* Mn2Fe4PdNi5 [P2/m]: DFT-PBEsol mean density of states in a window of roughly ±0.4 eV centred on E_F 1.117 states/eV per atom, spin polarization near E_F 8.75 %, maximum local spin moment 2.634 Bohr magnetons
* intermetallic TiPd2 [I4/mmm], hafnium atom occupying a titanium lattice site, 1 in 9: DFT (LDA) mean density of states in a window of roughly ±0.4 eV centred on E_F 0.662 states/eV per atom
* AgCu2SbTe4 [I-42m], neutral silver vacancy, 40-atom cell: MS0 mean density of states in a window of roughly ±0.4 eV centred on E_F 0.358 states/eV per atom
* NiAs-type IrSn: hybrid DFT (HSE06) mean density of states in a window of roughly ±0.4 eV centred on E_F 0.297 states/eV per atom
* TiMo3S2Te6 [P3m1], neutral antisite molybdenum on the tellurium sublattice (site 4 of 6), 36-atom cell: hybrid DFT (HSE06) mean density of states in a window of roughly ±0.4 eV centred on E_F 0.263 states/eV per atom
* Co5NiS8 (cobalt nickel sulfide) [I-4m2], neutral antisite nickel on the sulfur sublattice (next to 3 Co and 1 Ni), 28-atom cell: hybrid DFT (HSE06) mean density of states in a window of roughly ±0.4 eV centred on E_F 0.384 states/eV per atom
* MnRh [Pm-3m]: DFT-PBEsol mean density of states in a window of roughly ±0.4 eV centred on E_F 0.772 states/eV per atom, spin polarization near E_F 71.36 %, maximum local spin moment 3.428 Bohr magnetons; vs experiment: MnRh (tetragonal CuAu (L1_0) type, P4/mmm): ordered moment = 2.3 μB (for Mn, 77 K, neutron diffraction)
* CdSnSeTe [R3m]: rev-vdW-DF2 mean density of states in a window of roughly ±0.4 eV centred on E_F 0.200 states/eV per atom
* VCo2Ga3 [P4/mmm], Hg substituting for Ga (13-fold site), 1 in 12: DFT (r2SCAN) mean density of states in a window of roughly ±0.4 eV centred on E_F 0.587 states/eV per atom
* Ti2Pt9Zn [P4/mmm], Co substituting for Pt (site 4 of 4), 1 in 18: DFT (r2SCAN) mean density of states in a window of roughly ±0.4 eV centred on E_F 0.432 states/eV per atom, spin polarization near E_F -10.59 %, net spin magnetic moment per cell 2.597 Bohr magnetons, maximum local spin moment 2.094 Bohr magnetons
* A15 W: hybrid DFT (HSE06) mean density of states in a window of roughly ±0.4 eV centred on E_F 0.267 states/eV per atom
* ZrCuGe (zirconium copper germanide) [I4/mmm], gallium atom occupying a germanium lattice site, 10% Ga: DFT-PBEsol mean density of states in a window of roughly ±0.4 eV centred on E_F 0.389 states/eV per atom
* ordered ZrSn0.5Ge0.5 [Pmc2_1]: DFT (r2SCAN) mean density of states in a window of roughly ±0.4 eV centred on E_F 0.338 states/eV per atom
* ordered Zr0.5Ti0.5Te2 [P2/m], nickel atom occupying a titanium lattice site, 1 in 4: hybrid DFT (HSE06) mean density of states in a window of roughly ±0.4 eV centred on E_F 0.312 states/eV per atom
* ordered Si0.5Ge0.3125Sn0.1875 [Cm]: MS1 mean density of states in a window of roughly ±0.4 eV centred on E_F 0.074 states/eV per atom
* Ba3BiO (barium bismuth oxide) [R-3m]: r2SCAN+D4 mean density of states in a window of roughly ±0.4 eV centred on E_F 0.513 states/eV per atom